free-standing ZnO (100) thin film of 6 cation layers (body-centred tetragonal, P42/mnm), indexed on a 5.5 × 5.5 × 3.3 Å cell, 2×1 cell, with 2 HF taken up on each face per 36 Å² cell by PBEsol on r2SCAN+rVV10 geometries (remark: not checked against measurements; sensitive to the arrangement of H) => abs(E_vac(top face) − E_vac(bottom face)) 0.00 eV
Pbcn Hf0.5Zr0.5O2 (101) slab in vacuum (8 cation layers), indexed on a 4.9 × 5.7 × 5.2 Å cell, Hf and Zr in alternate planes, with 3 H2O taken up on each face per 41 Å² cell by r2SCAN on r2SCAN+rVV10 geometries (remark: not checked against measurements; sensitive to the arrangement of H) => abs(E_vac(top face) − E_vac(bottom face)) 0.01 eV